Simulation summary

Task: estimate the rev-vdW-DF2//r2SCAN+rVV10 result for the reaction HF(g) → HF(surface, split or whole) on surface obtained by adsorbing 1.6 HF per nm² on the bare (001) face of anatase TiO2 (1.28 nm² cell) (remark: not checked against measurements; a rebuilt layer, which a real surface needn't reach; the starting surface has a lower form).
Answer: incremental reaction energy, averaged from 0.8 per nm² up to this coverage -2.34 eV

Q: What does HSE06//r2SCAN+rVV10 give for the reaction H(surface) + 1/2 Br2(g) → Br(surface) + 1/2 H2(g) on Ge(100)-(2×1):H (one H on each dimer atom) with 4.7 H per nm² replaced by Br (1.28 nm² cell) (remark: r2SCAN+rVV10 missed its lab check on metals)?
A: The mean energy change of the reaction on going from zero to this coverage is -1.16 eV.

Q: What does RPBE//r2SCAN+rVV10 give for the reaction HF(g) → F(surface) + 1/2 H2(g) on Si(111) slab with F surface coverage of 3.9 atoms per square nanometre, built from the bare (2×2) surface with adatoms and rest atoms (1.53 nm² cell) (remark: r2SCAN+rVV10 missed its lab check on metals)?
A: The mean energy change of the reaction on going from zero to this coverage is -1.70 eV.

Q: What does r2SCAN+rVV10 give for the reaction H2O(g) → O(surface) + H2(g) on clean Pd(111) surface after uptake of 5.1 O atoms/nm² (0.79 nm² cell) (remark: this method missed its lab check; a rebuilt layer, which a real surface needn't reach; its electronic state is in doubt; r2SCAN+rVV10's magnetism here may be an artefact)?
A: The mean energy change of the reaction on going from zero to this coverage is 1.17 eV.

Task: estimate the RPBE//r2SCAN+rVV10 result for the reaction 1/2 N2(g) → N(surface) on initially bare Mo(211), after adsorbing 2.1 N per nm² (0.97 nm² cell) (remark: r2SCAN+rVV10 missed its lab check; its electronic state is in doubt; r2SCAN+rVV10's magnetism here may be an artefact).
Answer: mean energy change of the reaction on going from zero to this coverage -1.10 eV and incremental reaction energy, averaged from 1.0 per nm² up to this coverage -1.18 eV

Task: estimate the r2SCAN+rVV10 result for the reaction H2O(g) → O(surface) + H2(g) on initially bare Nb(110), after adsorbing 1.1 O per nm² (0.92 nm² cell) (remark: this method missed its lab check).
Answer: mean energy change of the reaction on going from zero to this coverage -2.68 eV

Q: What does RPBE//r2SCAN+rVV10 give for the reaction H2O(g) → O(surface) + H2(g) on initially bare Ta(110), after adsorbing 3.3 O per nm² (0.92 nm² cell) (remark: r2SCAN+rVV10 missed its lab check)?
A: The mean energy change of the reaction on going from zero to this coverage is -2.29 eV.

Task: estimate the rev-vdW-DF2//r2SCAN+rVV10 result for the reaction H2S(g) → S(surface) + H2(g) on restructured C54 TiSi2(001) with 3.8 S nm⁻² adsorbed on the initially bare surface (1.57 nm² cell) (remark: not checked against measurements; a rebuilt layer, which a real surface needn't reach).
Answer: mean energy change of the reaction on going from zero to this coverage -1.98 eV

Task: estimate the rev-vdW-DF2//r2SCAN+rVV10 result for the reaction 1/2 F2(g) → F(surface) on Ir(111)-(2×2)-O (0.25 ML O in fcc hollows) with 7.9 F per nm² adsorbed (1.02 nm² cell) (remark: r2SCAN+rVV10 missed its lab check; a rebuilt layer, which a real surface needn't reach).
Answer: mean energy change of the reaction on going from zero to this coverage -2.24 eV and incremental reaction energy, averaged from 3.9 per nm² up to this coverage -1.99 eV

Task: estimate the rev-vdW-DF2//r2SCAN+rVV10 result for the reaction HF(g) → F(surface) + 1/2 H2(g) on clean Au(111) surface after uptake of 27.5 F atoms/nm² (0.87 nm² cell) (remark: r2SCAN+rVV10 missed its lab check; a rebuilt layer, which a real surface needn't reach).
Answer: mean energy change of the reaction on going from zero to this coverage 1.20 eV

Task: estimate the r2SCAN+rVV10 result for the reaction HCl(g) → HCl(surface, split or whole) on rearranged form of amorphous Al2O3 with OH, after adsorbing 1.8 HCl per nm² (1.11 nm² cell) (remark: not checked against measurements; a rebuilt layer, which a real surface needn't reach; one patch of a glass that a learned potential made).
Answer: incremental reaction energy, averaged from 0.9 per nm² up to this coverage -1.07 eV

Task: estimate the r2SCAN+rVV10 result for the reaction F(g) → F(surface) on initially bare W(100), after adsorbing 1.3 F per nm² (0.80 nm² cell) (remark: this method missed its lab check; r2SCAN+rVV10's magnetism here may be an artefact).
Answer: mean energy change of the reaction on going from zero to this coverage -5.57 eV

Task: estimate the r2SCAN+rVV10 result for the reaction S(g) → S(surface) on initially bare TiN(100), after adsorbing 16.8 S per nm² (0.71 nm² cell) (remark: not checked against measurements; a rebuilt layer, which a real surface needn't reach; the slab may be too thin).
Answer: mean energy change of the reaction on going from zero to this coverage -3.37 eV

Q: What does RPA@PBEsol//r2SCAN+rVV10 give for the reaction OH(surface) + HF(g) → F(surface) + H2O(g) on hydroxylated MgO(111), with 13.1 bridging OH per nm², after replacing 13.1 OH per nm² by F (0.92 nm² cell) (remark: not checked against measurements)?
A: The mean energy change of the reaction on going from zero to this coverage is -0.68 eV.

Task: estimate the RPBE//r2SCAN+rVV10 result for the reaction 1/2 I2(g) → I(surface) on initially bare InP(110), after adsorbing 1.4 I per nm² (1.47 nm² cell) (remark: r2SCAN+rVV10 missed its lab check on metals).
Answer: mean energy change of the reaction on going from zero to this coverage -0.71 eV

Task: estimate the r2SCAN+rVV10 result for the reaction O(surface) + Cl2(g) → 2 Cl(surface) + 1/2 O2(g) on initially clean SrO-ended tetragonal SrTiO3(001) slab in which 7.4 O nm⁻² have each been replaced by 2 Cl (1.21 nm² cell) (remark: not checked against measurements; a rebuilt layer, which a real surface needn't reach).
Answer: mean energy change of the reaction on going from zero to this coverage -1.51 eV

Q: What does HSE06//r2SCAN+rVV10 give for the reaction 1/2 H2(g) → H(surface) on H-adsorbed wurtzite ZnO(10-10) (17.9 atoms/nm², initially bare) (1.34 nm² cell) (remark: not checked against measurements; a rebuilt layer, which a real surface needn't reach)?
A: The incremental reaction energy, averaged from 11.9 per nm² up to this coverage is 0.09 eV.

Q: What does rev-vdW-DF2//r2SCAN+rVV10 give for the reaction NH2(surface) + HCl(g) → Cl(surface) + NH3(g) on β-Si3N4(10-10) (4.5 NH2/nm², 4.5 NH/nm²) after Cl substitution of 0.8 NH2/nm² (1.32 nm² cell) (remark: not checked against measurements)?
A: The mean energy change of the reaction on going from zero to this coverage is -0.34 eV.

Q: What does HSE06//r2SCAN+rVV10 give for the reaction 1/2 H2(g) → H(surface) on H adsorbed on clean GaN(10-10), coverage 6.1 nm⁻² (0.99 nm² cell) (remark: not checked against measurements)?
A: The mean energy change of the reaction on going from zero to this coverage is -0.97 eV and the incremental reaction energy, averaged from 4.1 per nm² up to this coverage is -0.88 eV.

Task: estimate the r2SCAN+rVV10 result for the reaction Br(g) → Br(surface) on clean Rh(111) surface after uptake of 12.1 Br atoms/nm² (0.75 nm² cell) (remark: this method missed its lab check; a rebuilt layer, which a real surface needn't reach; r2SCAN+rVV10's magnetism here may be an artefact).
Answer: mean energy change of the reaction on going from zero to this coverage -2.59 eV

Q: What does rev-vdW-DF2//r2SCAN+rVV10 give for the reaction N(g) → N(surface) on CoSi2(111) with an Si-Co-Si surface trilayer, originally bare, with an adsorbed N density of 12.8 atoms nm⁻² (1.10 nm² cell) (remark: not checked against measurements; a rebuilt layer, which a real surface needn't reach)?
A: The mean energy change of the reaction on going from zero to this coverage is -6.42 eV.

Task: estimate the rev-vdW-DF2//r2SCAN+rVV10 result for the reaction HF(g) → HF(surface, split or whole) on 4H-SiC(000-1) slab whose top C atoms each carry one H, after adsorbing 4.1 HF per nm² (0.98 nm² cell) (remark: r2SCAN+rVV10 missed its lab check on metals; a rebuilt layer, which a real surface needn't reach; on the hexagonally stacked one of this polytype's two terraces).
Answer: mean energy change of the reaction on going from zero to this coverage -1.08 eV and incremental reaction energy, averaged from 3.1 per nm² up to this coverage -0.80 eV

Q: What does RPBE//r2SCAN+rVV10 give for the reaction HF(g) → HF(surface, split or whole) on rearranged configuration of clean monoclinic ZrO2(001) after HF adsorption at 16.8 molecules/nm² (1.07 nm² cell) (remark: not checked against measurements; a rebuilt layer, which a real surface needn't reach)?
A: The mean energy change of the reaction on going from zero to this coverage is -0.95 eV and the incremental reaction energy, averaged from 11.2 per nm² up to this coverage is -0.87 eV.

Q: What does HSE06//r2SCAN+rVV10 give for the reaction H(surface) + 1/2 F2(g) → F(surface) + 1/2 H2(g) on diamond(111), with one H on each top C atom, after replacing 4.6 H per nm² by F (0.88 nm² cell) (remark: r2SCAN+rVV10 missed its lab check on metals)?
A: The mean energy change of the reaction on going from zero to this coverage is -2.03 eV.

Task: estimate the r2SCAN+rVV10 result for the reaction F(g) → F(surface) on F adsorbed on clean GaAs(110), coverage 8.9 nm⁻² (1.35 nm² cell) (remark: this method missed its lab check on metals; a rebuilt layer, which a real surface needn't reach).
Answer: mean energy change of the reaction on going from zero to this coverage -4.41 eV

Q: What does rev-vdW-DF2//r2SCAN+rVV10 give for the reaction F(g) → F(surface) on F adsorbed on clean HfN(100), coverage 29.4 nm⁻² (0.81 nm² cell) (remark: not checked against measurements; a rebuilt layer, which a real surface needn't reach; the slab may be too thin)?
A: The mean energy change of the reaction on going from zero to this coverage is -5.31 eV.

Task: estimate the r2SCAN+rVV10 result for the reaction HF(g) → HF(surface, split or whole) on F-terminated rutile GeO2(110) (terminal fluorine 5.6 nm⁻², bridging fluorine 5.6 nm⁻²) with HF then adsorbed at a coverage of 0.9 nm⁻² (1.07 nm² cell) (remark: not checked against measurements; sensitive to the slab's thickness).
Answer: mean energy change of the reaction on going from zero to this coverage -0.35 eV

Q: What does HSE06//r2SCAN+rVV10 give for the reaction O(surface) + H2S(g) → S(surface) + H2O(g) on initially bare α-quartz SiO2(0001), closed by siloxane bridges, after replacing 0.7 O per nm² by S (1.44 nm² cell) (remark: not checked against measurements)?
A: The mean energy change of the reaction on going from zero to this coverage is 1.67 eV.

Task: estimate the rev-vdW-DF2//r2SCAN+rVV10 result for the reaction F(g) → F(surface) on clean Ru(10-10) surface after uptake of 6.5 F atoms/nm² (0.92 nm² cell) (remark: r2SCAN+rVV10 missed its lab check; its electronic state is in doubt; r2SCAN+rVV10's magnetism here may be an artefact).
Answer: mean energy change of the reaction on going from zero to this coverage -4.41 eV

Q: What does rev-vdW-DF2//r2SCAN+rVV10 give for the reaction N(surface) + 1/2 O2(g) → O(surface) + 1/2 N2(g) on initially bare ZrN(100) with 7.2 N per 100 Å² replaced by O (0.84 nm² cell) (remark: not checked against measurements)?
A: The mean energy change of the reaction on going from zero to this coverage is -1.65 eV.